Computed values

rhombohedral In<sub>3</sub>Ga<sub>2</sub>Al<sub>2</sub>P<sub>7</sub> (indium gallium aluminum phosphide) (space group R3m, No. 160) was studied in DFT-r2SCAN, where its volume per atom equals 22.6 Å3/atom.
monoclinic LaSc<sub>2</sub>F<sub>3</sub>At<sub>6</sub> (space group Cm, No. 8) was studied in HSE06+D3(BJ), where its min. optical phonon freq. at Γ (imag. as negative) equals 49.45 cm^-1.
Within HSE12s, Rb2TiBr4Cl2 (space group I4/mmm) is found to have a calculated direct band gap of 2.799 eV.
Within DFT-r2SCAN, BaIn3Sb (space group I4mm) is found to have a DOS within ~0.4 eV of E<sub>F</sub> of 0.410 states/eV per atom and a highest zone-center phonon frequency of the computed cell of 149.0 cm^-1.